Formula & Space group & System & Functional & Remark & Highest optical phonon frequency at Γ [1/cm] \\
\hline
Fe3Ge & Pm-3m, No. 221 & -2% strain applied along the [111] axis & DFT-PBEsol & without LO-TO splitting & 299 \\